Computed values

SnCdCu2S2Te2 in #42 (under 2 GPa pressure) was studied in PET-OMat-S (machine-learned potential), where its atomic volume equals 25.2 Å³ per atom.

LaB2C2 in P4/mbm was studied in DFT-PBEsol, where its DOS within ~0.2 eV of EF equals 0.198 states/eV per atom.

Within HSEsol, CaBa2B2O6 in #12 is found to have a theoretical band gap Eg of 5.78 eV.

Sn2HgMgAsP3 in #1 was studied in DFT-PBEsol, where its formation enthalpy equals -0.14 eV atom⁻¹.

Within MACE-MPA-0 (machine-learned potential), PdCoNb4Ti6 in #139 (+1.5% isotropic strain within the (110) plane) (remark: without LO-TO splitting) is found to have a top zone-centre optical mode of 238 cm-1.

YLaCa4N4 in #10 was studied in DFT-r2SCAN, where its atomic volume equals 21.2 Å³ per atom.

PtZn2SrGe in #107 was studied in PET-OMat-S (machine-learned potential), where its B0 equals 69 GPa.

Within SCAN, PtIr in #166 is found to have an atomic volume of 14.2 Å³ per atom.

LuMg2As2 in #164 was studied in DFT (LDA) (remark: without LO-TO splitting), where its top zone-centre optical mode equals 294 cm-1.

Within DFT-PBEsol, RhPdCuAl in F-43m (+3% biaxial strain in the (111) plane) is found to have a DOS within ~0.2 eV of EF of 0.280 states/eV per atom, an avg. Fermi velocity vF of 6.210 10⁵ m/s, a ΔE vs. the undeformed cell of 26.61 meV/atom and an average in-plane stress (tensile positive) of 10.32 GPa.

La2CF2 in #164 was studied in DFT-PBEsol, where its hole effective mass (harmonic mean over directions) equals 3.221 mₑ, its G_Hill equals 49.13 GPa, its Hill-averaged Young's modulus equals 126.8 GPa, its C11 equals 173.6 GPa and its C12 equals 77.61 GPa.

Within PET-OMat-S (machine-learned potential), FeZnSb in #129 is found to have a B0 of 100 GPa.

Within DFT-PBEsol, tetragonal BaO2 (-0.75% uniaxial deformation along [001]) is found to have a ΔE vs. the undeformed cell of 0.392 meV/atom and a σ (uniaxial, tension positive) of -1.075 GPa.

Zn2Au4YLa5 in #107 was studied in MACE-MPA-0 (machine-learned potential), where its formation enthalpy equals -0.64 eV atom⁻¹.

Within TM, TiRuAl in Cmcm is found to have a DOS within ~0.2 eV of EF of 0.630 states/eV per atom.

Within DFT-HSE06, Ba3As2O8 in #166 (lattice parameters set to Ba3V2O8 values) is found to have a theoretical band gap Eg of 6.25 eV.